Computed values

orthorhombic Mg₃V₂O₈ in Cmce, no. 64 by DFT-r2SCAN → electron self-trapping energy 0.79 eV, self-trapped electron level depth 1.73 eV, depth of the self-trapped electron level on V 1.73 eV
monoclinic Ba₂Sn₃S₈ in C2/m, no. 12 by DFT-r2SCAN (remark: no self-trapped carrier was found) → electron self-trapping energy 0.00 eV, self-trapping energy EST of an electron polaron on a metal or metalloid atom 0.00 eV
monoclinic Cd₃(AsO₄)₂ in P2₁/c, no. 14 by r2SCAN+rVV10 (remark: no self-trapped carrier was found) → electron self-trapping energy 0.00 eV
orthorhombic In₄Se₃ in Pnnm, no. 58 by r2SCAN+rVV10 (remark: no self-trapped carrier was found) → electron self-trapping energy 0.00 eV, self-trapping energy EST of an electron polaron on a metal or metalloid atom 0.00 eV
tetragonal Ba₂ZnGe₂OS₆ in P-42₁m, no. 113 by r2SCAN+rVV10 (remark: no self-trapped carrier was found) → electron self-trapping energy 0.00 eV
Ti8O13 in R-3 by DFT-r2SCAN (remark: no self-trapped carrier was found) → electron self-trapping energy 0.00 eV
two-layer pseudowollastonite (CaSiO₃) by DFT-r2SCAN (remark: no self-trapped carrier was found) → electron self-trapping energy 0.00 eV
monoclinic PbCu₂O₂ in C2/c, no. 15 by DFT-r2SCAN (remark: no self-trapped carrier was found) → electron self-trapping energy 0.00 eV, self-trapping energy EST of an electron polaron on a metal or metalloid atom 0.00 eV
tetragonal Sr₂SnO₄ in P4₂/ncm, no. 138 by DFT-r2SCAN (remark: no self-trapped carrier was found) → electron self-trapping energy 0.00 eV
tetragonal Sr₃Zr₂O₇ in I4/mmm, no. 139 by DFT-r2SCAN (remark: no self-trapped carrier was found) → electron self-trapping energy 0.00 eV
clinopyroxene MgGeO₃ by DFT-r2SCAN (remark: no self-trapped carrier was found) → electron self-trapping energy 0.00 eV
tetragonal RbNa₂NbO₄ in I-42m, no. 121 by DFT-r2SCAN → electron self-trapping energy 0.11 eV, self-trapped electron level depth 1.43 eV
monoclinic Ba₃Mo₂O₉ in Cm, no. 8 by DFT-r2SCAN → electron self-trapping energy 0.57 eV, self-trapped electron level depth 1.46 eV, self-trapping energy EST of an electron polaron on a metal or metalloid atom 0.57 eV
ilmenite-type CuVO₃ in R-3, no. 148 by DFT-r2SCAN (remark: no self-trapped carrier was found) → electron self-trapping energy 0.00 eV
tetragonal Sr₄Sn₃O₁₀ in I4/mmm, no. 139 by DFT-r2SCAN (remark: no self-trapped carrier was found) → electron self-trapping energy 0.00 eV
Ca5ZnO6 in C2 by r2SCAN+rVV10 → electron self-trapping energy 0.56 eV, self-trapped electron level depth 2.10 eV
M'-LuTaO₄ in P2/c, no. 13 by DFT-r2SCAN → electron self-trapping energy 0.54 eV, self-trapped electron level depth 1.47 eV, depth of the self-trapped electron level on Ta 1.47 eV
calcite CaCO₃ by DFT-r2SCAN → electron self-trapping energy 1.94 eV, self-trapped electron level depth 4.71 eV
Sr3Ga4O9 in P-1 by DFT-r2SCAN (remark: no self-trapped carrier was found) → electron self-trapping energy 0.00 eV
orthorhombic BaSm₂O₄ in Pnma, no. 62 by DFT-r2SCAN (remark: no self-trapped carrier was found) → electron self-trapping energy 0.00 eV
orthorhombic Lu₃TaO₇ in C222₁, no. 20 by DFT-r2SCAN → electron self-trapping energy 1.01 eV, self-trapped electron level depth 2.40 eV